Computed values

| crystal | case | method | remark | solution energy (taking up hexagonal La2O3 and H2O and giving off monoclinic HfO2) [eV per La] | change on doping in the vacuum-level step (face near the dopants minus far face) [eV] |
|---|---|---|---|---|---|
| antipolar o-Hf₀.₅Zr₀.₅O₂ (001) film (Pbca, freestanding, 6 cation layers thick) | indexed on a 10.0 × 5.2 × 5.1 Å cell, Hf and Zr in alternate planes, bare, doped with 1 La for Hf and 1 interstitial H per 53 Å² cell, dopants in the outermost cation layer | PBEsol on r²SCAN+rVV10 geometries | not checked against measurements; includes a lasting rearrangement of the host | -2.261 | -0.43 |